Computed values

NaAsSe2 [R-3m] by GGA-PBEsol → Voigt–Reuss–Hill shear modulus 27.54 GPa, VRH-averaged elastic modulus E 68.58 GPa, elastic constant C11 95.80 GPa, elastic constant C12 23.59 GPa, elastic constant C13 25.99 GPa
In4PAs3 [R3m] by GFN1-xTB (tight binding) → Voigt–Reuss–Hill shear modulus 15.69 GPa, VRH-averaged elastic modulus E 43.05 GPa, elastic constant C11 80.75 GPa, elastic constant C12 45.68 GPa, elastic constant C13 40.90 GPa, elastic constant C33 86.87 GPa
Ba8NBi4F [C2/m] by PET-MAD-S 1.6 (machine-learned potential) → Voigt–Reuss–Hill shear modulus 17.42 GPa, VRH-averaged elastic modulus E 43.71 GPa
MgZn4S4Se [R3m] by PET-MAD-S 1.6 (machine-learned potential) → Voigt–Reuss–Hill shear modulus 29.68 GPa, VRH-averaged elastic modulus E 77.74 GPa, elastic constant C11 110.9 GPa, elastic constant C12 51.53 GPa, elastic constant C13 40.29 GPa, elastic constant C33 127.1 GPa
Hf4N4SO [Cm] by SevenNet-0+D3(BJ) (machine-learned potential) → Voigt–Reuss–Hill shear modulus 15.85 GPa, VRH-averaged elastic modulus E 38.76 GPa, Poisson's ratio (Hill) 0.223, polycrystalline longitudinal sound velocity 2.550 km/s, speed of sound (shear waves, polycrystal) 1.522 km/s, θD^el 185.2 K
TaW6 [I4/mmm] by GFN1-xTB (tight binding) → Voigt–Reuss–Hill shear modulus 147.5 GPa, VRH-averaged elastic modulus E 380.6 GPa, elastic constant C11 442.4 GPa, elastic constant C12 250.8 GPa, elastic constant C13 225.0 GPa, elastic constant C33 442.0 GPa
CoAgCu2 [Cmmm] by EAM (force field) → Voigt–Reuss–Hill shear modulus 31.21 GPa, VRH-averaged elastic modulus E 86.33 GPa, Poisson's ratio (Hill) 0.383, polycrystalline longitudinal sound velocity 4.236 km/s, speed of sound (shear waves, polycrystal) 1.844 km/s, θD^el 261.8 K
wurtzite magnesium telluride by SevenNet-l3i5 (machine-learned potential) → Voigt–Reuss–Hill shear modulus 10.85 GPa, VRH-averaged elastic modulus E 29.19 GPa, elastic constant C11 45.98 GPa, elastic constant C12 25.41 GPa, elastic constant C13 22.68 GPa, elastic constant C33 49.18 GPa
NaCaLaI6 [P312] by PET-MAD-S 1.6 (machine-learned potential) → Voigt–Reuss–Hill shear modulus 9.02 GPa, VRH-averaged elastic modulus E 23.32 GPa, elastic constant C11 29.19 GPa, elastic constant C12 13.85 GPa, elastic constant C13 13.86 GPa, elastic constant C33 27.41 GPa
MgCdS2 [P3m1] by GGA-PBEsol → Voigt–Reuss–Hill shear modulus 16.37 GPa, VRH-averaged elastic modulus E 44.96 GPa, elastic constant C11 84.38 GPa, elastic constant C12 51.95 GPa, elastic constant C13 44.33 GPa
CaZrO2F2 [R3m] by SevenNet-0 (machine-learned potential) → Voigt–Reuss–Hill shear modulus 55.14 GPa, VRH-averaged elastic modulus E 144.1 GPa, elastic constant C11 210.9 GPa, elastic constant C12 104.6 GPa, elastic constant C13 83.11 GPa, elastic constant C33 167.2 GPa
H2CdSnO4 [Pm] by MACE-MPA-0 (machine-learned potential) → Voigt–Reuss–Hill shear modulus 51.03 GPa, VRH-averaged elastic modulus E 130.1 GPa